Crystal & Space group & System & Theory & Remark & Result \\
\hline
sixfold-coordinated site on the α-AlF$_{3}$ (01$\bar{1}$2) surface & - & ligand transfer F* + GeCl4 → Cl* + GeFCl3, which hands Cl to a top Al atom (originally bonded to 6 F), lateral cell area of 1.92 nm² & r2SCAN+rVV10 & the saddle may be that of another motion & transition-state Bader charge of the reacting Al atom 2.66 e; transition-state Bader charge of the reacting F atom -0.89 e; transition-state Bader charge of the reacting Ge atom 1.97 e; transition-state Bader charge of the reacting Cl atom -0.54 e \\
gas-phase dissociative electron attachment e⁻ + SiMe3(OMe) → SiMe3 + OCH3⁻ & - & - & CCSD(T)//ωB97X-D3(BJ) & not checked against measurements & thermochemical reaction threshold ΔE(0 K) 3.57 eV \\
clean Pt(111) & - & one impact of a neutral 4 eV Xe atom, 45° off normal, 0 K slab, initial line of flight 0.88 and 1.29 Å from two Pt atoms of the top layer, depth z positive into the slab from the outermost host atom & r2SCAN molecular dynamics & one trajectory, not a mean & distance from the projectile to the nearest atom at 149.2 fs 2.29 Å; distance from the projectile to the nearest atom at 179.2 fs 2.53 Å; distance from the projectile to the nearest atom at 215.2 fs 3.08 Å; distance from the projectile to the nearest atom at 251.2 fs 3.54 Å; distance from the projectile to the nearest atom at 323.2 fs 4.15 Å; distance from the projectile to the nearest atom at 359.2 fs 4.54 Å \\
CaPd$_{5}$ & No. 191 & - & PBEsol + Boltzmann transport & the same calculation in r2SCAN missed its lab check & a-axis phonon-limited resistivity at 295 K 19.3 μΩ·cm; electrical resistivity due to phonon scattering at 295 K, current along c 14.0 μΩ·cm; ρ$_{ph}$,avg at 295 K (average over directions) 17.1 μΩ·cm \\
amorphous phase of InGaZnO$_{4}$ (3 K/ps quench) & - & H atom (neighbours Zn at 1.54 Å (which has 3 O); nearest O at 2.39 and 2.63 Å) at interstitial H (charge -1; as H on metal; nearest metals Zn at 1.5 Å, Ga at 2.5 Å, Ga at 2.7 Å, In at 2.9 Å and Ga at 3.0 Å) & LAK on r2SCAN geometries & such values missed their lab check, which had only other elements; a learned potential made the glass; usually not the lowest form at this charge; includes a lasting rearrangement of the glass & ²H NMR quadrupolar coupling parameter C_Q 0.079 MHz; electric field gradient asymmetry parameter 0.07 \\
non-crystalline In-Zn oxide of metal composition In:Zn = 1:1 & - & O atom (bonded to 1 In and 3 Zn; 3.02 Å from the defect) at an O vacancy (charge +2; the missing O was bonded to 1 In and 3 Zn; nearest metals Zn at 1.9 Å, In at 2.1 Å, Zn at 2.2 Å, Zn at 3.1 Å and Zn at 3.2 Å) & DFT-r2SCAN & not checked against measurements; a learned potential made the glass; without the cell's charged background, about 0.2 eV higher per unit of positive charge; with the core hole its sign may differ & O 1s BE shift (initial state only) vs. mean O BE of the defect-free film -0.39 eV; change in the atom's initial-state O 1s binding energy on introducing the defect 0.04 eV \\
2H-MoS$_{2}$ & - & defect pair of phosphorus on the sulfur site and a hydrogen interstitial, 2H polytype, at the measured lattice, charge 0, C3v symmetry, atom: the defect's H, with 1 P as neighbours & DFT-r2SCAN & - & on-site force constant along the stiffest axis (all other atoms fixed) 22.2 eV/Å²; middle eigenvalue of the on-site force-constant matrix with all other atoms held fixed 1.21 eV/Å²; on-site force constant along the softest direction (all other atoms fixed) 1.20 eV/Å²; harmonic ZPE(H) − ZPE(D) 64 meV \\
the reaction H2* → 2 H* on Mo(110) precovered with 2.3 C6H6 per nm² & - & 1.75 nm² cell & RPBE//rev-vdW-DF2 & - & reaction barrier measured from the adsorbed reactant 0.05 eV; E$_{TS}$ − E(separately adsorbed products) 0.92 eV; apparent activation energy relative to the gas-phase reactant -0.11 eV \\
Ge–O hydrolysis of SiGe oxide by liquid water (cluster model: GeF$_{3}$-OSiH$_{3}$) & - & neat H₂O, associative path, 3 added explicit H₂O & r2SCAN-D4/SMD//B3LYP-D4 & this method missed its lab check & Gibbs free energy of association of the separated reactants into the reactant complex at 25 °C 21.3 kJ/mol; relative Gibbs energy of intermediate 1 (adduct, 25 °C, separated reactants = 0) -44.3 kJ/mol; free energy of the second transition state (formation of the Ge–O bond) relative to the isolated reactants at 25 °C -30.9 kJ/mol; relative Gibbs energy of the adduct INT2 (25 °C, separated reactants as zero) -60.9 kJ/mol; Gibbs free energy of TS3 (2 H transfers) relative to the separated reactants at 25 °C -39.8 kJ/mol; ΔG(INT3, adduct) vs. separated reactants at 25 °C -42.1 kJ/mol \\
the gas-phase ion-pair formation e⁻ + RuO2(OH) → RuO(OH)⁺ + O⁻ + e⁻ & - & - & r2SCAN-D4//ωB97X-D3(BJ) & not checked against measurements & thermochemical reaction threshold ΔE(0 K) 12.35 eV \\
CH$_{3}$CHOH on F/Ir(111) at an F precoverage of 11.6 atoms/nm² & - & simulation cell of 1.03 nm² in the surface plane & rev-vdW-DF2 & - & q$_{Bader}$(ads) 0.28 e; adsorption-induced work function shift Δφ -0.96 eV; wavenumber of the stiffest harmonic adsorbate mode 3030 cm⁻¹ \\
rutile-structured TiO$_{2}$ with Ti-site co-substitution of 1 Ga and 1 P per 8-f.u. supercell & - & most stable of the configurations tested, unstressed, P1 space group & DFT-PBEsol & not checked against measurements; functionals give different space groups & min. optical phonon freq. at Γ (24 atoms/cell, no NAC) 56 cm⁻¹; highest optic-mode wavenumber at the Brillouin-zone centre (cell of 24 atoms, LO–TO splitting omitted) 883 cm⁻¹ \\
RuO$_{4}$ adsorbate on a clean RuAl(110) substrate & - & adsorbed as the whole molecule, 1.00 per square nanometre & r2SCAN+rVV10 & partly dissociated, with a bond stretched by over 18%; at best metastable, as a reacted form is lower in r2SCAN+rVV10 & total Bader charge summed over the adsorbate atoms, net of nuclear charge -3.91 e; ΔWF on adsorption 0.20 eV \\
rock salt MgO & - & defect pair of nitrogen on the oxygen site and a vacancy on the oxygen sublattice, ground-state structure at each charge state q & DD-r2SCAN & the supercell may bias an open shell's anisotropy; not checked against measurements & P$_{min}$ (q = 0), lowest principal value of the elastic dipole tensor P$_{ij}$ (P > 0 for expansion) 5.1 eV; intermediate principal elastic dipole component, charge 0 (sign convention: positive = expansive) 6.7 eV; largest principal value of the elastic dipole tensor in charge state 0 (positive for lattice expansion) 7.1 eV \\
an O vacancy holding two H in amorphous In-Ga-Zn oxide (In:Ga:Zn = 10:1:1) & - & - & DFT-HSE06 & a learned potential made the glass; not checked against measurements; a larger cell would probably lower r2SCAN's barrier at most sites & standard deviation among sites of the lowest energy barrier for two metal-bonded hydrogen atoms to combine into H$_{2}$ in a single hop (charge 0) 0.35 eV \\
a-InGaZnO (In:Ga:Zn = 5:1:3) & - & O atom (bonded to 2 In and 2 Zn; 2.82 Å from the defect) at interstitial H (charge -1; as H on metal; nearest metals Zn at 1.6 Å, Zn at 1.7 Å, Zn at 2.9 Å, In at 2.9 Å and Ga at 3.0 Å) & DFT-r2SCAN & not checked against measurements; a learned potential made the glass; usually not the lowest form at this charge; without the cell's charged background, about 0.2 eV higher per unit of positive charge; with the core hole its sign may differ & O 1s BE shift (initial state only) vs. mean O BE of the defect-free film -0.04 eV; change in the atom's initial-state O 1s binding energy on introducing the defect -0.11 eV \\